Calculated properties

bare Ni(111), ordered monolayer of the carboxylic acid C5H10O2 (R-COOH → RCOO* + ½ H2, R = butyl), 5.5 molecules per nm², 2 per cell by rev-vdW-DF2 => number of gauche dihedrals in the tail chains 0 per cell, avg. no. of bonds to substrate 2 per molecule, mean O_ads–Ni_surf bond length 1.94 angstrom
atomic Si adsorbed on Ni/Si-terminated NiSi(111) precovered with 2.6 Si per nm², surface cell area 1.16 nm² by rev-vdW-DF2 => q$_{Bader}$(ads) 0.13 e, ΔΦ$_{ads}$ 0.03 eV, highest-frequency harmonic mode of the adsorbate 232 1/cm
Si$_2$Cl$_6$* → SiCl$_2$SiCl$_3$* + Cl* on the Ni-terminated (100) surface of δ-Ni$_2$Si (b < a < c setting) with 1.9 CH$_2$CHCH$_2$/nm² preadsorbed, surface cell area 1.05 nm² by harmonic transition-state theory on RPBE//rev-vdW-DF2 (remark: the saddle is mainly another motion than the bond's breaking; may be too fast, as any rise to the separated fragments isn't counted; the reactant is unbound in this method, so this means little) => decadic logarithm of the forward rate coefficient in s⁻¹ at 200 °C 7.0, decadic logarithm of the forward rate coefficient in s⁻¹ at 300 °C 7.9, decadic logarithm of the forward rate coefficient in s⁻¹ at 400 °C 8.5
bare anatase TiO2(101), band of the Mo-O stretch of O bonded to Mo and Ti (one mode per cell) at the reacting site after the step MoO2Cl2 → MoO2Cl* + Cl*, 1.2 nm² cell by r2SCAN+rVV10 (remark: not checked against measurements; the product may have lower forms) => integrated IR absorption intensity per cell, polarised along the surface normal 47 km/mol
zincblende GaAs (space group #216), nitrogen–selenium complex (N$_{\mathrm{As}}$–Se$_{\mathrm{As}}$), charge 0, spin 1/2, about Cs symmetry, nucleus: Ga with 1 N at 2.04 Å, 2 As at 2.50 Å and 1 Se at 2.70 Å, with the most spin by r2SCAN on HSE06 geometries (remark: this charge is never the stable one; the cell is far too small for this state) => integrated spin magnetization in the atom's Voronoi volume 0.086 electrons
monoclinic Ga$_2$O$_3$, sulfur–vacancy complex (S$_{\mathrm{O}}$–Va$_{\mathrm{Ga}}$), with the Ga site 4-coordinated by O (⟨d⟩ = 1.84 Å) and the O site 3-coordinated by Ga (⟨d⟩ = 1.91 Å), net spin moment 0 μ_B at q = -1, 1 μ_B at q = -2, q = -1 metastable by HISS (remark: the same atoms are lower as another defect; a lower electronic state was found; one charge is never the lowest (negative U); one vibration describes it poorly; such values missed their lab check) => Huang–Rhys S of the final charge state -1 after a vertical transition at the geometry of charge state -2 40, 1D effective phonon energy ħΩ, charge -1, -1/-2 CCD 67 meV, 1D effective phonon energy ħΩ, charge -2, -1/-2 CCD 39 meV
CH$_3$* on CH$_2$CHCH$_2$-precovered Ru(0001), 2.9 CH$_2$CHCH$_2$ nm⁻², surface cell area 1.02 nm² by r2SCAN+rVV10//rev-vdW-DF2 (remark: the same calculation in rev-vdW-DF2 missed its lab check on clean surfaces) => E$_{ads}$ (negative if bound) -2.33 eV, ΔE$_{ads}$ relative to the clean surface (positive = weaker adsorption) 0.13 eV
amorphous In-Zn mixed oxide with a molar In-to-Zn ratio of 1:5, Zn atom (bonded to 3 O and 1 H; to 4 O without the defect; 2.09 Å from the defect) at an O vacancy holding one H (charge +1; as H on metal; the missing O was bonded to 4 Zn; nearest metals Zn at 1.9 Å, Zn at 2.0 Å, Zn at 2.1 Å, Zn at 2.1 Å and Zn at 3.5 Å) by r2SCAN (remark: such values missed their lab check; a learned potential made the glass; the sign means little, as η is near 1) => electric quadrupole interaction constant C_Q(⁶⁷Zn) -43.3 MHz, EFG asymmetry parameter η 0.94
SiO$_2$/Si(001) interface (model 3), Si dangling bond (backed by three Si, a centre of the Pb family) near the interface, 0.9 Å into the Si from interface 1, total charge 0, reaction: Si-H + H2O → Si-OH + H2 by HSE06 (remark: one path at one site in one model; the reactants have a lower arrangement; not checked against measurements) => forward activation energy 1.29 eV, energy change of the reaction (products minus reactants) -0.47 eV
gaseous 4-MeOC6H4NH2, name: 4-methoxyaniline by binary-encounter-Bethe (BEB) theory on G0W0 levels//ωB97X-D3(BJ) (remark: not checked against measurements) => 50 eV total electron ionisation (EI) cross-section 20.1 Å², 70 eV total electron ionisation (EI) cross-section 21.4 Å², 100 eV total electron ionisation (EI) cross-section 20.9 Å², 200 eV total electron ionisation (EI) cross-section 16.7 Å², 500 eV total electron ionisation (EI) cross-section 9.84 Å², 1000 eV total electron ionisation (EI) cross-section 5.98 Å²
gaseous In(OSiH3), name: (siloxo)indium by binary-encounter-Bethe (BEB) theory on G0W0 levels//ωB97X-D3(BJ) (remark: not checked against measurements) => electron energy at which the ionization cross section peaks 73 eV
amorphous phase of In-Ga-Zn-O with 2:3:1 cation stoichiometry, O atom (bonded to 1 In and 3 Ga; to 1 In and 2 Ga without the defect; 2.59 Å from the defect) at interstitial H (charge -1; as H on metal; nearest metals Ga at 1.9 Å, Ga at 2.0 Å, In at 2.0 Å, Zn at 2.6 Å and In at 3.3 Å) by r2SCAN (remark: not checked against measurements; a learned potential made the glass; usually not the lowest form at this charge; without the cell's charged background, about 0.2 eV higher per unit of positive charge; with the core hole its sign may differ) => initial-state O 1s core-level binding energy shift relative to the O average in the defect-free film -0.10 eV, initial-state contribution to the O 1s binding energy shift, referenced to the same atom with no defect present -0.04 eV
V_O near the a-Al$_2$O$_3$/1L-MoS$_2$ interface, in a-Al$_2$O$_3$, 1.5 Å from interface 1, site bonded to 3 Al, E$_F$ at the monolayer MoS$_2$ VBM, referenced to molecular O$_2$ by r2SCAN+rVV10 (remark: one site in one model; a charge may be bound only by the small cell; not checked against measurements) => formation energy of the defect with charge q = +1 4.49 eV
pristine W(110), surface W atom (bonded to 10 W, and to 3 C of the adsorbate; 0.1 Å above the adsorbate-free surface's top heavy atom) beside intact adsorbed (benzene)(1,3-cyclohexadiene)ruthenium, areal coverage of 0.88 per square nanometer by r2SCAN+rVV10 (remark: partly dissociated, with a bond stretched by over 18%) => shortest W–W bond length 2.75 angstrom, largest bond length d(W–W) 3.18 angstrom, shortest surface–adsorbate W–C distance 2.13 angstrom, max. W-C bond length (substrate-adsorbate) 2.49 angstrom
amorphous phase of In-Ga-Zn-O with 5:1:6 cation stoichiometry, O atom (bonded to 4 Zn; 2.72 Å from the defect) at interstitial H (charge -1; as a hydroxyl; nearest metals Zn at 2.4 Å, In at 2.4 Å, Zn at 2.4 Å, In at 2.5 Å and Zn at 2.9 Å) by r2SCAN (remark: such values missed their lab check; a learned potential made the glass; the structure isn't a minimum in HSE06; it may ionize in a larger cell; metals trap two of the electrons, and in HSE06 such forms are almost never as stable as charge +1) => nuclear quadrupole coupling constant C_Q of ¹⁷O 2.24 MHz, EFG asymmetry parameter η 0.24
hydroxylated ($\bar{1}$11) face of monoclinic-phase ZrO$_2$ bearing 4.5 bridging OH groups per square nanometer, Ta atom (bonded to 5 N, and to O of the surface) of intact adsorbed Ta(NMe2)5, areal coverage of 0.75 per square nanometer by r2SCAN on r2SCAN+rVV10 geometries (remark: at best metastable, as a reacted form is lower; a bond of the surface opens) => initial-state Bader charge of Ta (no core hole) 2.67 e, Bader charge on Ta in the core-hole state, including the charge of the hole 2.38 e, adsorbate's uptake of Bader electrons in response to core ionisation (overstates the charge transfer) 0.16